PBEsol run on Ta3Nb2Ru5 [P4/mmm], -1% biaxial strain in the (110) plane finished: ε_⊥ (normal to the (110) plane) = 1.252 %
PBEsol run on rutile tungsten dioxide [#136], under biaxial strain of -1% in the (110) plane finished: ε_⊥ (normal to the (110) plane) = 0.260 %
PBE run on Na1 W7 [#115], under biaxial strain of +3% in the (110) plane finished: ε_⊥ (normal to the (110) plane) = -3.123 %
PBEsol run on ordered Ba₀.₅Sr₀.₅TiO₃ [#99], under biaxial strain of +1% in the (110) plane finished: ε_⊥ (normal to the (110) plane) = -0.548 %
PBE run on β-SrSi2 [I41/amd], +3% biaxial strain in the (110) plane finished: ε_⊥ (normal to the (110) plane) = -1.288 %
PBEsol run on Cd1 Cu2 S4 Ti1 [#121], under biaxial strain of -0.75% in the (110) plane finished: ε_⊥ (normal to the (110) plane) = 0.845 %
r2SCAN run on yttrium(III) oxide (Y₂O₃) [#114], under biaxial strain of +2.4% in the (110) plane finished: ε_⊥ (normal to the (110) plane) = -1.781 %
LDA run on ordered Ba₀.₅Sr₀.₂₅Ca₀.₂₅TiO₃ [#139], under biaxial strain of -2% in the (110) plane finished: ε_⊥ (normal to the (110) plane) = 1.446 %